First-principles data

Task: estimate the r2SCAN on HSE06 geometries result for a Sn substitutional on Al (SnAl) in w-AlN (charge 0, spin 1/2, about Cs symmetry, nucleus: N with 4 Al at 1.89 to 1.90 Å, 3.49 Å from the atom with the most spin) (remark: this charge is never the stable one; in a test radical the isotropic part was over 25% off the all-electron value).
Answer: isotropic ¹⁴N hyperfine coupling a 7.75 MHz and axial ¹⁴N hyperfine coupling b (A∥ = a + 2b) 0.57 MHz

Q: What does PBEsol on HSE06 geometries give for a Mn–vacancy defect pair (MnGa–VGa) in wurtzite GaN [P6_3mc, no. 186] (charge +1, spin 2, about C1 symmetry, nucleus: N with 3 Ga at 1.93 Å, 5.13 Å from the atom with the most spin) (remark: a state with opposed spins is lower; the ground state is unsure)?
A: The isotropic ¹⁴N hyperfine coupling a is 6.16 MHz, the axial ¹⁴N hyperfine coupling b (A∥ = a + 2b) is 7.24 MHz, the quadrupole coupling eQVzz/h of ¹⁴N is 2.47 MHz and the net spin on the atom (in its Voronoi cell) is 0.643 electrons.

Task: estimate the PBEsol on HSE06 geometries result for an Al–N defect pair (AlB–NB) in hexagonal BN (at the measured lattice, charge -1, spin 1/2, about C1 symmetry, nucleus: N with 2 B at 1.41 to 1.42 Å and 1 Al at 1.80 Å, 3.6 Å from the atom with the most spin) (remark: this charge is never the stable one; a lower, rearranged state exists).
Answer: isotropic ¹⁴N hyperfine coupling a 3.55 MHz, axial ¹⁴N hyperfine coupling b (A∥ = a + 2b) 0.50 MHz, quadrupole coupling eQVzz/h of ¹⁴N -1.70 MHz and net spin on the atom (in its Voronoi cell) 0.009 electrons